Computed values

## Cs₄Mg₃H₁₀ in Cmce, p-type carriers
r2SCAN+SOC results
Seebeck coefficient at 600 K and a carrier concentration of 1e+18 cm⁻³: 733 uV/K
Seebeck coefficient at 600 K and a carrier concentration of 1e+19 cm⁻³: 535 uV/K
Seebeck coefficient at 600 K and a carrier concentration of 1e+20 cm⁻³: 337 uV/K
Seebeck coefficient at 600 K and a carrier concentration of 1e+21 cm⁻³: 146 uV/K

## LaP₅ in P2₁/m
r2SCAN meta-GGA results
vibrational contribution to the free energy at 50 K: 47 meV atom⁻¹
vibrational contribution to the free energy at 100 K: 44 meV atom⁻¹
vibrational contribution to the free energy at 200 K: 30 meV atom⁻¹
vibrational contribution to the free energy at 298 K: 7 meV atom⁻¹
vibrational contribution to the free energy at 600 K: -104 meV atom⁻¹
vibrational contribution to the free energy at 1000 K: -309 meV atom⁻¹